monoclinic I₂O₅ (space group C2, monoclinic); HSE06; calculated band gap: 4.2 eV
cubic KBH₄ (space group F4̄3m, cubic); HSE06; calculated band gap: 7.6 eV
α-ZrNI (space group Pmmn); evGW0; calculated band gap: 3.0 eV
hexagonal Ra₃Ba₃Sb₂N₂ (space group P6̄m2, hexagonal); HSE06; calculated band gap: 1.5 eV